First-principles data

Compound & Symmetry & Case & Theory & Remark & Result \\
\hline
Hf2ON2 & I4/mmm & temperature: 600 K & r²SCAN & - & cubic anharmonic force as a percentage of the harmonic force at classical thermal displacements 18; four-phonon scattering as a percentage of all scattering of heat-carrying phonons 17; 100 × κC/(κP + κC) 3 \\
BaSrMgAs2 & Cmc21 & at 600 K & r2SCAN+rVV10 & - & cubic anharmonic force as a percentage of the harmonic force at classical thermal displacements 25; four-phonon scattering as a percentage of all scattering of heat-carrying phonons 9; 100 × κC/(κP + κC) 12 \\
hafnium disulfide & P2_1/m & temperature: 300 K & r²SCAN & - & cubic anharmonic force as a percentage of the harmonic force at classical thermal displacements 15; four-phonon scattering as a percentage of all scattering of heat-carrying phonons 6; 100 × κC/(κP + κC) 1 \\
Na2ZnGe2S6 & Cc & at 300 K & r²SCAN & - & cubic anharmonic force as a percentage of the harmonic force at classical thermal displacements 19; four-phonon scattering as a percentage of all scattering of heat-carrying phonons 22; 100 × κC/(κP + κC) 40 \\
LaYAs2O8 & I-4 & temperature: 600 K & r²SCAN & - & cubic anharmonic force as a percentage of the harmonic force at classical thermal displacements 20; four-phonon scattering as a percentage of all scattering of heat-carrying phonons 7; 100 × κC/(κP + κC) 14 \\
perovskite yttrium chromite & - & temperature: 300 K & r2SCAN+U & - & cubic anharmonic force as a percentage of the harmonic force at classical thermal displacements 13; four-phonon scattering as a percentage of all scattering of heat-carrying phonons 6; 100 × κC/(κP + κC) 4 \\
AgThPO & P4/nmm & temperature: 300 K & r²SCAN & These force constants put the top of the spectrum at 499 cm⁻¹, where frozen waves give 563, so the fit is doubtful & cubic anharmonic force as a percentage of the harmonic force at classical thermal displacements 15; four-phonon scattering as a percentage of all scattering of heat-carrying phonons 16; 100 × κC/(κP + κC) 4 \\
Mn2V3O8 (manganese vanadium oxide) & C2/m & temperature: 300 K & r2SCAN+U & - & cubic anharmonic force as a percentage of the harmonic force at classical thermal displacements 16; four-phonon scattering as a percentage of all scattering of heat-carrying phonons 7; 100 × κC/(κP + κC) 11 \\
Sr3Fe3SbSi2O14 & P321 & at 300 K & r2SCAN+U & - & cubic anharmonic force as a percentage of the harmonic force at classical thermal displacements 16; four-phonon scattering as a percentage of all scattering of heat-carrying phonons 22; 100 × κC/(κP + κC) 44 \\
Ba2PdAs2O8 & C2/m & temperature: 300 K & r²SCAN & - & cubic anharmonic force as a percentage of the harmonic force at classical thermal displacements 16; four-phonon scattering as a percentage of all scattering of heat-carrying phonons 11; 100 × κC/(κP + κC) 7 \\
CoMn5O12 (cobalt manganese oxide) & C2/m & temperature: 300 K & r2SCAN+U+rVV10 & - & cubic anharmonic force as a percentage of the harmonic force at classical thermal displacements 12; four-phonon scattering as a percentage of all scattering of heat-carrying phonons 4 \\
Ca2CrN3 (calcium chromium nitride) & P-1 & temperature: 600 K & r²SCAN & - & cubic anharmonic force as a percentage of the harmonic force at classical thermal displacements 20; four-phonon scattering as a percentage of all scattering of heat-carrying phonons 12; 100 × κC/(κP + κC) 17 \\
CaMgTe2O6 & C2/c & temperature: 300 K & r²SCAN & - & cubic anharmonic force as a percentage of the harmonic force at classical thermal displacements 18; four-phonon scattering as a percentage of all scattering of heat-carrying phonons 19; 100 × κC/(κP + κC) 26 \\
fergusonite yttrium niobate & - & temperature: 300 K & r²SCAN & - & cubic anharmonic force as a percentage of the harmonic force at classical thermal displacements 14; four-phonon scattering as a percentage of all scattering of heat-carrying phonons 8; 100 × κC/(κP + κC) 9 \\
GaBa3S4Cl & Pnma & temperature: 300 K & r2SCAN+rVV10 & - & cubic anharmonic force as a percentage of the harmonic force at classical thermal displacements 20; four-phonon scattering as a percentage of all scattering of heat-carrying phonons 9; 100 × κC/(κP + κC) 25 \\
Rb3BS3 & P2_1/c & temperature: 300 K & r2SCAN+rVV10 & - & cubic anharmonic force as a percentage of the harmonic force at classical thermal displacements 20; four-phonon scattering as a percentage of all scattering of heat-carrying phonons 14; 100 × κC/(κP + κC) 40 \\
Ca2BN2F & Pnma & at 300 K & r²SCAN & - & cubic anharmonic force as a percentage of the harmonic force at classical thermal displacements 17; four-phonon scattering as a percentage of all scattering of heat-carrying phonons 11; 100 × κC/(κP + κC) 10 \\
Mn-Co-Ga compound Mn2CoGa & Imm2 & temperature: 600 K & r²SCAN & - & cubic anharmonic force as a percentage of the harmonic force at classical thermal displacements 20; four-phonon scattering as a percentage of all scattering of heat-carrying phonons 16; 100 × κC/(κP + κC) 4 \\
tungsten digermanide & Pnma & temperature: 600 K & r²SCAN & - & cubic anharmonic force as a percentage of the harmonic force at classical thermal displacements 17; four-phonon scattering as a percentage of all scattering of heat-carrying phonons 9; 100 × κC/(κP + κC) 3 \\
half-Heusler NiZrGe & - & temperature: 300 K & r²SCAN & - & cubic anharmonic force as a percentage of the harmonic force at classical thermal displacements 12; four-phonon scattering as a percentage of all scattering of heat-carrying phonons 6; 100 × κC/(κP + κC) 0.00 \\
Mg8Mn3O11 (magnesium manganese oxide) & R-3m & temperature: 300 K & r2SCAN+U & - & cubic anharmonic force as a percentage of the harmonic force at classical thermal displacements 14; four-phonon scattering as a percentage of all scattering of heat-carrying phonons 10 \\
Zr3Te & I-4 & at 600 K & r²SCAN & - & cubic anharmonic force as a percentage of the harmonic force at classical thermal displacements 21; four-phonon scattering as a percentage of all scattering of heat-carrying phonons 7; 100 × κC/(κP + κC) 14 \\
10H-ZnS & P63mc & at 300 K & r²SCAN & - & cubic anharmonic force as a percentage of the harmonic force at classical thermal displacements 21; four-phonon scattering as a percentage of all scattering of heat-carrying phonons 17; 100 × κC/(κP + κC) 2 \\
Nd2O2S & P-3m1 & at 300 K & r²SCAN & - & cubic anharmonic force as a percentage of the harmonic force at classical thermal displacements 15; four-phonon scattering as a percentage of all scattering of heat-carrying phonons 4; 100 × κC/(κP + κC) 1 \\